DFT results

## La2Co2Sn [Cmmm, #65], Sn-119 Moessbauer spectrometry
r2SCAN results
Sn Mössbauer isomer shift with respect to CaSnO3 or SnO2: 1.98 mm/s
electric quadrupole splitting at the tin nucleus: -0.87 mm/s
Sn-site Vzz: 10.3 ×10²¹ V/m²
EFG asymmetry parameter η at the Sn site: 0.35

## Ca2Rh2Sn [C2/c, #15], Sn-119 Moessbauer spectrometry
r2SCAN results
Sn Mössbauer isomer shift with respect to CaSnO3 or SnO2: 1.77 mm/s
electric quadrupole splitting at the tin nucleus: 1.10 mm/s
Sn-site Vzz: -13.2 ×10²¹ V/m²
EFG asymmetry parameter η at the Sn site: 0.22

## C6H14Cl2N8Sn [P21/c, #14], Sn-119 Moessbauer spectrometry
r2SCAN+rVV10 results
Sn Mössbauer isomer shift with respect to CaSnO3 or SnO2: 1.49 mm/s
electric quadrupole splitting at the tin nucleus: 4.52 mm/s
Sn-site Vzz: -54.6 ×10²¹ V/m²
EFG asymmetry parameter η at the Sn site: 0.06

## NiZrSnSe3 [Cmcm, #63], Sn-119 Moessbauer spectrometry
r2SCAN+rVV10 results
Sn Mössbauer isomer shift with respect to CaSnO3 or SnO2: 3.38 mm/s
electric quadrupole splitting at the tin nucleus: 1.76 mm/s
Sn-site Vzz: 18.5 ×10²¹ V/m²
EFG asymmetry parameter η at the Sn site: 0.98

## Na2BaSnTe4 [I-42m, #121], Sn-119 Moessbauer spectrometry
r2SCAN+rVV10 results
Sn Mössbauer isomer shift with respect to CaSnO3 or SnO2: 1.80 mm/s
electric quadrupole splitting at the tin nucleus: -0.13 mm/s
Sn-site Vzz: 1.54 ×10²¹ V/m²
EFG asymmetry parameter η at the Sn site: 0.00

## Ba2AuSn [P21/m, #11], Sn-119 Moessbauer spectrometry
r2SCAN results
Sn Mössbauer isomer shift with respect to CaSnO3 or SnO2: 1.99 mm/s
electric quadrupole splitting at the tin nucleus: 1.02 mm/s
Sn-site Vzz: -12.3 ×10²¹ V/m²
EFG asymmetry parameter η at the Sn site: 0.13

## ScRhCuSn [F-43m, #216], Sn-119 Moessbauer spectrometry
r2SCAN results
Sn Mössbauer isomer shift with respect to CaSnO3 or SnO2: 1.33 mm/s
electric quadrupole splitting at the tin nucleus: 0.00 mm/s

## SrMgAg4Sn2 [R-3m, #166], Sn-119 Moessbauer spectrometry
r2SCAN results
Sn Mössbauer isomer shift with respect to CaSnO3 or SnO2: 1.93 mm/s
electric quadrupole splitting at the tin nucleus: -0.41 mm/s
Sn-site Vzz: 4.99 ×10²¹ V/m²
EFG asymmetry parameter η at the Sn site: 0.00

## Ti6Sn2Sb [P-62m, #189], Sn-119 Moessbauer spectrometry
r2SCAN results
Sn Mössbauer isomer shift with respect to CaSnO3 or SnO2: 1.71 mm/s
electric quadrupole splitting at the tin nucleus: -1.11 mm/s
Sn-site Vzz: 13.4 ×10²¹ V/m²
EFG asymmetry parameter η at the Sn site: 0.00

## Sr2Ag3Sn [Pmc21, #26], Sn-119 Moessbauer spectrometry
r2SCAN results
Sn Mössbauer isomer shift with respect to CaSnO3 or SnO2: 1.89 mm/s
electric quadrupole splitting at the tin nucleus: -0.49 mm/s
Sn-site Vzz: 5.40 ×10²¹ V/m²
EFG asymmetry parameter η at the Sn site: 0.75

## AgInSn2Se6 [C2/c], 119Sn Mössbauer spectrum
r2SCAN+rVV10 results
Sn Mössbauer isomer shift with respect to CaSnO3 or SnO2: 1.70 mm/s
electric quadrupole splitting at the tin nucleus: -0.47 mm/s
Sn-site Vzz: 5.46 ×10²¹ V/m²
EFG asymmetry parameter η at the Sn site: 0.51

## Cu2MnSn3S8 [R-3m, #166], Sn-119 Moessbauer spectrometry
r2SCAN results
Sn Mössbauer isomer shift with respect to CaSnO3 or SnO2: 1.32 mm/s
electric quadrupole splitting at the tin nucleus: -0.40 mm/s
Sn-site Vzz: 4.85 ×10²¹ V/m²
EFG asymmetry parameter η at the Sn site: 0.04

## Cd2Sn2Sb3P [C2], 119Sn Mössbauer spectrum
r2SCAN+rVV10 results
Sn Mössbauer isomer shift with respect to CaSnO3 or SnO2: 1.90 mm/s
electric quadrupole splitting at the tin nucleus: 0.19 mm/s
Sn-site Vzz: -2.17 ×10²¹ V/m²
EFG asymmetry parameter η at the Sn site: 0.62

## YNi2Sn [Pmma, #51], Sn-119 Moessbauer spectrometry
r2SCAN results
Sn Mössbauer isomer shift with respect to CaSnO3 or SnO2: 1.79 mm/s
electric quadrupole splitting at the tin nucleus: -1.01 mm/s
Sn-site Vzz: 11.1 ×10²¹ V/m²
EFG asymmetry parameter η at the Sn site: 0.78

## C8H16Br4S4Sn [Cmcm, #63], Sn-119 Moessbauer spectrometry
r2SCAN+rVV10 results
Sn Mössbauer isomer shift with respect to CaSnO3 or SnO2: 1.18 mm/s
electric quadrupole splitting at the tin nucleus: -0.45 mm/s
Sn-site Vzz: 4.97 ×10²¹ V/m²
EFG asymmetry parameter η at the Sn site: 0.79

## La2PdSn [Amm2, #38], Sn-119 Moessbauer spectrometry
r2SCAN results
Sn Mössbauer isomer shift with respect to CaSnO3 or SnO2: 1.88 mm/s
electric quadrupole splitting at the tin nucleus: -0.58 mm/s
Sn-site Vzz: 6.11 ×10²¹ V/m²
EFG asymmetry parameter η at the Sn site: 0.96

## Cu2HgSnSe3S [Cm, #8], Sn-119 Moessbauer spectrometry
r2SCAN results
Sn Mössbauer isomer shift with respect to CaSnO3 or SnO2: 1.87 mm/s
electric quadrupole splitting at the tin nucleus: 0.19 mm/s
Sn-site Vzz: -2.17 ×10²¹ V/m²
EFG asymmetry parameter η at the Sn site: 0.47

## Rb2Np2SnSe6 [C2/m, #12], Sn-119 Moessbauer spectrometry
r2SCAN+rVV10 results
Sn Mössbauer isomer shift with respect to CaSnO3 or SnO2: 3.86 mm/s
electric quadrupole splitting at the tin nucleus: 0.15 mm/s
Sn-site Vzz: -1.75 ×10²¹ V/m²
EFG asymmetry parameter η at the Sn site: 0.37

## CoPa2SnO8 [Cmmm, #65], Sn-119 Moessbauer spectrometry
r2SCAN results
Sn Mössbauer isomer shift with respect to CaSnO3 or SnO2: 0.14 mm/s
electric quadrupole splitting at the tin nucleus: -0.57 mm/s
Sn-site Vzz: 6.31 ×10²¹ V/m²
EFG asymmetry parameter η at the Sn site: 0.74

## BaRhSn [P21/c, #14], Sn-119 Moessbauer spectrometry
r2SCAN results
Sn Mössbauer isomer shift with respect to CaSnO3 or SnO2: 1.91 mm/s
electric quadrupole splitting at the tin nucleus: -1.90 mm/s
Sn-site Vzz: 21.1 ×10²¹ V/m²
EFG asymmetry parameter η at the Sn site: 0.75

## MgVSn4 [I4/mcm, #140], Sn-119 Moessbauer spectrometry
r2SCAN results
Sn Mössbauer isomer shift with respect to CaSnO3 or SnO2: 2.29 mm/s
electric quadrupole splitting at the tin nucleus: 1.28 mm/s
Sn-site Vzz: -15.1 ×10²¹ V/m²
EFG asymmetry parameter η at the Sn site: 0.41

## Ca2RhSnGe [C2/m, #12], Sn-119 Moessbauer spectrometry
r2SCAN results
Sn Mössbauer isomer shift with respect to CaSnO3 or SnO2: 1.89 mm/s
electric quadrupole splitting at the tin nucleus: -1.36 mm/s
Sn-site Vzz: 14.6 ×10²¹ V/m²
EFG asymmetry parameter η at the Sn site: 0.89

## SnNb3S6 [P6322], 119Sn Mössbauer spectrum
r2SCAN results
Sn Mössbauer isomer shift with respect to CaSnO3 or SnO2: 3.80 mm/s
electric quadrupole splitting at the tin nucleus: 0.14 mm/s
Sn-site Vzz: -1.74 ×10²¹ V/m²
EFG asymmetry parameter η at the Sn site: 0.00

## Ti6Pd5Sn [Immm, #71], Sn-119 Moessbauer spectrometry
r2SCAN results
Sn Mössbauer isomer shift with respect to CaSnO3 or SnO2: 1.56 mm/s
electric quadrupole splitting at the tin nucleus: 1.05 mm/s
Sn-site Vzz: -12.6 ×10²¹ V/m²
EFG asymmetry parameter η at the Sn site: 0.01

## Bi2Sn2Te5 [P-3m1], 119Sn Mössbauer spectrum
r2SCAN+rVV10 results
Sn Mössbauer isomer shift with respect to CaSnO3 or SnO2: 3.51 mm/s
electric quadrupole splitting at the tin nucleus: -0.02 mm/s
Sn-site Vzz: 0.26 ×10²¹ V/m²
EFG asymmetry parameter η at the Sn site: 0.00

## HfRh4Zn2Sn [P4/mmm, #123], Sn-119 Moessbauer spectrometry
r2SCAN results
Sn Mössbauer isomer shift with respect to CaSnO3 or SnO2: 1.26 mm/s
electric quadrupole splitting at the tin nucleus: 0.18 mm/s
Sn-site Vzz: -2.22 ×10²¹ V/m²
EFG asymmetry parameter η at the Sn site: 0.00

## Sn(BF4)F [Cc, #9], Sn-119 Moessbauer spectrometry
r2SCAN+rVV10 results
Sn Mössbauer isomer shift with respect to CaSnO3 or SnO2: 3.88 mm/s
electric quadrupole splitting at the tin nucleus: 1.82 mm/s
Sn-site Vzz: -21.1 ×10²¹ V/m²
EFG asymmetry parameter η at the Sn site: 0.49

## BeSnCl4 [Pmn21, #31], Sn-119 Moessbauer spectrometry
r2SCAN+rVV10 results
Sn Mössbauer isomer shift with respect to CaSnO3 or SnO2: 4.13 mm/s
electric quadrupole splitting at the tin nucleus: -0.72 mm/s
Sn-site Vzz: 8.52 ×10²¹ V/m²
EFG asymmetry parameter η at the Sn site: 0.37

## BaSnTe2 [P4/mmm], 119Sn Mössbauer spectrum
r2SCAN+rVV10 results
Sn Mössbauer isomer shift with respect to CaSnO3 or SnO2: 3.65 mm/s
electric quadrupole splitting at the tin nucleus: -0.05 mm/s
Sn-site Vzz: 0.55 ×10²¹ V/m²
EFG asymmetry parameter η at the Sn site: 0.00

## Ca2Ni3Sn [R-3m, #166], Sn-119 Moessbauer spectrometry
r2SCAN results
Sn Mössbauer isomer shift with respect to CaSnO3 or SnO2: 1.59 mm/s
electric quadrupole splitting at the tin nucleus: -0.05 mm/s
Sn-site Vzz: 0.62 ×10²¹ V/m²
EFG asymmetry parameter η at the Sn site: 0.00

## Zr8ZnSn2 [C2/m, #12], Sn-119 Moessbauer spectrometry
r2SCAN results
Sn Mössbauer isomer shift with respect to CaSnO3 or SnO2: 1.66 mm/s
electric quadrupole splitting at the tin nucleus: -0.63 mm/s
Sn-site Vzz: 7.50 ×10²¹ V/m²
EFG asymmetry parameter η at the Sn site: 0.20

## CuSnSbSe3 [P21/m], 119Sn Mössbauer spectrum
r2SCAN+rVV10 results
Sn Mössbauer isomer shift with respect to CaSnO3 or SnO2: 3.68 mm/s
electric quadrupole splitting at the tin nucleus: -0.34 mm/s
Sn-site Vzz: 4.09 ×10²¹ V/m²
EFG asymmetry parameter η at the Sn site: 0.02